DFT results

| Formula | Symmetry | Case | Functional | Remark | Result |
|---|---|---|---|---|---|
| CaHCl₂ | P1̄ | Se replacing Cl (site 1 of 2), 1 in 20 | DFT (r2SCAN) | doubtful: the cell isn't fully relaxed | total spin moment per cell 1 μ_B; largest atomic spin magnetic moment 0.713 μ_B |
| Ga3AlN4 | P3m1 | C substituting for N (site 8 of 8), 12.5% C | DFT (PBEsol) | doubtful | total spin moment per cell 0.174 μ_B; largest atomic spin magnetic moment 0.079 μ_B |
| CsYIn2Br6 | R3 | S substituting for Br (site 1 of 2), 1 in 18 | DFT (PBEsol) | - | total spin moment per cell 1 μ_B; largest atomic spin magnetic moment 0.214 μ_B |
| MoWS₂Se₂ | P3m1 | Sb replacing Se (next to 3 Mo), 1 in 8 | OFR2 | doubtful: the moment doesn't fit the electron count, so bands are partly filled on this k-mesh | total spin moment per cell 0.813 μ_B; largest atomic spin magnetic moment 0.099 μ_B |
| trigonal Se | P3₁21 | substitutional Mn impurity, 11.1% Mn | rVV10 | - | total spin moment per cell 3 μ_B; largest atomic spin magnetic moment 2.812 μ_B |
| AuCoO2 | P63/mmc | Mn substituting for Co, 1 in 8 | DFT (PBEsol) | doubtful: the moment doesn't fit the electron count, so bands are partly filled on this k-mesh | total spin moment per cell 3.625 μ_B; largest atomic spin magnetic moment 2.684 μ_B |
| TlCaTeI | R3m | neutral I self-interstitial, 28-atom cell | v2-sregTM | doubtful | total spin moment per cell 0.221 μ_B; largest atomic spin magnetic moment 0.050 μ_B |
| CdIn2O4 | I41/amd | V substituting for Cd, 1 in 4 | r2SCAN+rVV10 | doubtful: the moment doesn't fit the electron count, so bands are partly filled on this k-mesh | total spin moment per cell 2.111 μ_B; largest atomic spin magnetic moment 1.652 μ_B |
| kesterite ZnCu₂GeS₄ | I4̄ | W replacing Zn, 1 in 4 | DFT (r2SCAN) | - | total spin moment per cell 0.002 μ_B; largest atomic spin magnetic moment 0.000 μ_B |
| In₃P₂Sb | P3m1 | neutral P self-interstitial, 48-atom cell | optPBE-vdW | doubtful: the moment doesn't fit the electron count, so bands are partly filled on this k-mesh | total spin moment per cell 0.556 μ_B; largest atomic spin magnetic moment 0.079 μ_B |
| AgCs₄I₃ | Cmmm | Zn replacing Ag, 1 in 4 | DFT (PBEsol) | - | total spin moment per cell 1 μ_B |
| Sn₂Ni₂BaO₇ | I4/mmm | F replacing O (6-fold site), 1 in 14 | DFT (r2SCAN) | not the ground state; doubtful: the moment doesn't fit the electron count, so bands are partly filled on this k-mesh | total spin moment per cell 7.588 μ_B; largest atomic spin magnetic moment 1.619 μ_B |
| Al₂Bi₂SrO₇ | R32 | Si replacing Al, 1 in 8 | M05-2X | doubtful | total spin moment per cell 1 μ_B |
| double perovskite Sr2AlTaO6 | Fm-3m | Re substituting for Ta, 1 in 4 | DFT (LDA) | - | total spin moment per cell 2 μ_B; largest atomic spin magnetic moment 1.236 μ_B |
| UCa₃O₆ | R3̄ | neutral H in an interstitial position, 40-atom cell | DFT (PBEsol) | - | total spin moment per cell 1 μ_B; largest atomic spin magnetic moment 0.402 μ_B |
| AlGa₂N₃ | Pm | Mg replacing Al (site 2 of 2), 1 in 8 | r2SCAN+rVV10 | doubtful | total spin moment per cell 0.452 μ_B; largest atomic spin magnetic moment 0.085 μ_B |
| cinnabar CdTe | - | Ru replacing Cd, 1 in 12 | rVV10 | doubtful: the moment doesn't fit the electron count, so bands are partly filled on this k-mesh | total spin moment per cell 1.885 μ_B; largest atomic spin magnetic moment 1.197 μ_B |
| ReTl₂Cl₆ | Fm3̄m | Te replacing Cl, 1 in 24 | hybrid DFT (HSE06) | not the ground state; doubtful | total spin moment per cell 7 μ_B; largest atomic spin magnetic moment 2.580 μ_B |
| Hf₄S₅Se₃ | P3m1 | Nb replacing Hf (site 2 of 4), 1 in 12 | r2SCAN+rVV10 | - | total spin moment per cell 1 μ_B; largest atomic spin magnetic moment 0.597 μ_B |
| La₂Se₃ | P2₁/m | As replacing Se (4-fold site), 1 in 24 | DFT (LDA) | - | total spin moment per cell 1 μ_B; largest atomic spin magnetic moment 0.502 μ_B |
| Ni₂LiIO₆ | R3 | neutral Ni-on-I antisite, 40-atom cell | DFT (r2SCAN) | - | total spin moment per cell 3 μ_B; largest atomic spin magnetic moment 1.655 μ_B |
| Al₃Ga₃InN₇ | R3m | neutral Ga vacancy (site 2 of 3), 42-atom cell | SOGGA | doubtful: the moment doesn't fit the electron count, so bands are partly filled on this k-mesh | total spin moment per cell 2.02 μ_B; largest atomic spin magnetic moment 0.487 μ_B |
| InFrO₂ | I4̄2d | neutral Fr vacancy, 32-atom cell | SOGGA | - | total spin moment per cell 0.997 μ_B; largest atomic spin magnetic moment 0.055 μ_B |
| Cd₃Mg₃S₂Se₄ | Cm | Sb replacing Se (site 2 of 4), 1 in 12 | PBEsol+SOC | doubtful | total spin moment per cell 0.021 μ_B; largest atomic spin magnetic moment 0.001 μ_B |
| GaCo₂Y₂ | C2/m | Ge replacing Ga, 1 in 6 | DFT (r2SCAN) | doubtful | total spin moment per cell 10.88 μ_B |
| As2O3 | C2 | Ge substituting for As, 1 in 12 | r2SCAN+rVV10 | - | total spin moment per cell 1 μ_B; largest atomic spin magnetic moment 0.139 μ_B |
| CuMg₄O₅ | I4/mmm | Ag replacing Cu, 1 in 5 | hybrid DFT (HSE06) | - | total spin moment per cell 5 μ_B; largest atomic spin magnetic moment 0.788 μ_B |
| Nb₃Fe₃SO₁₁ | P1 | far pair | DFT (LDA) | not the ground state; doubtful: the moment doesn't fit the electron count, so bands are partly filled on this k-mesh | total spin moment per cell 27.38 μ_B; largest atomic spin magnetic moment 3.786 μ_B |
| Sc₃NO₃ | P2₁/m | C replacing N, 1 in 4 | r2SCAN+D3(BJ)-ATM | - | total spin moment per cell 1 μ_B; largest atomic spin magnetic moment 0.509 μ_B |
| ZnLi₄N₂ | R3̄m | neutral Li-on-Zn antisite, 28-atom cell | DD-PBE0 | doubtful | total spin moment per cell 0.500 μ_B; largest atomic spin magnetic moment 0.125 μ_B |
| stannite ZnCu₂GeTe₄ | - | Cr replacing Zn, 1 in 4 | vdW-DF2 | doubtful: the moment doesn't fit the electron count, so bands are partly filled on this k-mesh | total spin moment per cell 3.793 μ_B; largest atomic spin magnetic moment 3.468 μ_B |
| Sr₄P₂ClBr | P2/m | neutral Li in an interstitial position, 32-atom cell | DFT (PBEsol) | doubtful | total spin moment per cell 0.343 μ_B; largest atomic spin magnetic moment 0.012 μ_B |